Computed values

With PBEsol on HSE06 geometries, we obtain for a chromium dopant on a hafnium site in HfZrO4 (HZO) [Pc, #7] (polar orthorhombic phase, Hf and Zr in alternate (001) planes, charge +1, spin 1/2, about C1 symmetry, nucleus: O with 1 Cr at 1.61 Å, 1 Hf at 2.61 Å and 1 Zr at 2.70 Å, 1.61 Å from the atom with the most spin) (remark: may be spin-contaminated) an isotropic ¹⁷O hyperfine coupling a of 5.21 MHz, an axial ¹⁷O hyperfine coupling b (A∥ = a + 2b) of -5.64 MHz, a quadrupole coupling eQVzz/h of ¹⁷O of 1.15 MHz and a net spin on the atom (in its Voronoi cell) of -0.101 electrons.
With r²SCAN on HSE06 geometries, we obtain for the nitrogen–fluorine complex (N_O–F_O) in sapphire (aluminium oxide) (charge -1, spin 1/2, about C1 symmetry, nucleus: O with 4 Al at 1.82 to 2.11 Å, 2.11 Å from the atom with the most spin) (remark: this charge is never the stable one; in a test radical the isotropic part was over 25% off the all-electron value) an isotropic ¹⁷O hyperfine coupling a of -89.4 MHz and an axial ¹⁷O hyperfine coupling b (A∥ = a + 2b) of -5.03 MHz.